Computed values

formula & symmetry & case & experiment & method & remark & result \\
\hline
pyrochlore Os2Lu2O7 & - & - & - & r2SCAN & - & average volume per atom 11.8 A^3/atom \\
LiPS & P21/m, #11 & - & - & r2SCAN+rVV10 & doubtful: it relaxed to a cell whose proportions differ from the given one's by over 8% & formation energy -0.79 eV atom⁻¹ \\
MnRh & Pm-3m, #221 & - & a = 3.051 Å (CsCl type (B2), X-ray diffraction) & r2SCAN & - & volumetric mass density 9.465 g/cm3; average nearest-neighbour interatomic distance 2.620 angstrom; lattice parameter a 3.025 angstrom; Mn-site bond length averaged over the 8 nearest neighbours 2.620 angstrom \\
InB3NP3 & Pm & at 9 GPa & - & PBEsol & doubtful & n(589 nm) 3.466; imaginary refractive index (589 nm) 2.089 \\